SrY4S6 (space group Cmcm) by r2SCAN => unscreened Drude plasma energy 2.77 eV, smallest principal Drude plasma energy ħω_p 0.61 eV, lowest plasmon excitation energy 1.71 eV, transparency window width above the plasmon energy 1.35 eV, −Re(ε)/Im(ε) at a wavelength of 633 nm 0.10, solar absorptance of an opaque sample 62 %
Ca5ZnGa4 (space group P4/mmm) by r2SCAN => unscreened Drude plasma energy 5.90 eV, smallest principal Drude plasma energy ħω_p 5.34 eV, lowest plasmon excitation energy 11.42 eV, −Re(ε)/Im(ε) at a wavelength of 633 nm 1.0, solar absorptance of an opaque sample 30 %, daylight transmission at 10 nm thickness 40 %
BaMgZnGa (space group R3m) by r2SCAN => unscreened Drude plasma energy 3.49 eV, smallest principal Drude plasma energy ħω_p 2.58 eV, lowest plasmon excitation energy 9.83 eV, −Re(ε)/Im(ε) at a wavelength of 633 nm 0.45, solar absorptance of an opaque sample 44 %, daylight transmission at 10 nm thickness 34 %
WRhIr2 (space group Amm2) by r2SCAN => unscreened Drude plasma energy 4.47 eV, smallest principal Drude plasma energy ħω_p 4.23 eV, solar absorptance of an opaque sample 39 %, daylight transmission at 10 nm thickness 10 %, width of the hyperbolic region 0.00 eV, absorptive part ε_2 of the interband dielectric function averaged from 800 to 2500 nm 39
Mg5Pd6As (space group Cmmm) by r2SCAN => unscreened Drude plasma energy 4.92 eV, smallest principal Drude plasma energy ħω_p 4.59 eV, lowest plasmon excitation energy 15.72 eV, −Re(ε)/Im(ε) at a wavelength of 633 nm 0.71, solar absorptance of an opaque sample 33 %, daylight transmission at 10 nm thickness 37 %
SrZrZn4 (space group P6/mmm) by r2SCAN => unscreened Drude plasma energy 3.52 eV, smallest principal Drude plasma energy ħω_p 2.08 eV, lowest plasmon excitation energy 12.12 eV, solar absorptance of an opaque sample 47 %, daylight transmission at 10 nm thickness 21 %, width of the hyperbolic region 0.04 eV
Ba2CaAu4Ga3 (space group P-4m2) by r2SCAN => unscreened Drude plasma energy 3.63 eV, smallest principal Drude plasma energy ħω_p 2.74 eV, lowest plasmon excitation energy 10.56 eV, −Re(ε)/Im(ε) at a wavelength of 633 nm 0.41, solar absorptance of an opaque sample 38 %, daylight transmission at 10 nm thickness 31 %
Ni2PtGe (space group Cmcm) by r2SCAN => unscreened Drude plasma energy 4.59 eV, smallest principal Drude plasma energy ħω_p 4.34 eV, lowest plasmon excitation energy 17.04 eV, −Re(ε)/Im(ε) at a wavelength of 633 nm 0.24, solar absorptance of an opaque sample 40 %, daylight transmission at 10 nm thickness 29 %
Cu5Ge (space group C2/m) by r2SCAN => unscreened Drude plasma energy 7.67 eV, smallest principal Drude plasma energy ħω_p 7.14 eV, lowest plasmon excitation energy 17.54 eV, −Re(ε)/Im(ε) at a wavelength of 633 nm 0.97, solar absorptance of an opaque sample 25 %, daylight transmission at 10 nm thickness 30 %
CaMg2Cu2Si2 (space group R-3m) by r2SCAN => unscreened Drude plasma energy 4.04 eV, smallest principal Drude plasma energy ħω_p 3.08 eV, lowest plasmon excitation energy 1.04 eV, transparency window width above the plasmon energy 0.00 eV, solar absorptance of an opaque sample 54 %, daylight transmission at 10 nm thickness 31 %
Sc6MgIn5 (space group Immm) by r2SCAN => unscreened Drude plasma energy 2.83 eV, smallest principal Drude plasma energy ħω_p 2.73 eV, lowest plasmon excitation energy 12.60 eV, −Re(ε)/Im(ε) at a wavelength of 633 nm 0.09, solar absorptance of an opaque sample 44 %, daylight transmission at 10 nm thickness 24 %
SrCaAu2In4 (space group Amm2) by r2SCAN => unscreened Drude plasma energy 4.36 eV, smallest principal Drude plasma energy ħω_p 3.98 eV, lowest plasmon excitation energy 11.09 eV, −Re(ε)/Im(ε) at a wavelength of 633 nm 0.06, solar absorptance of an opaque sample 39 %, daylight transmission at 10 nm thickness 20 %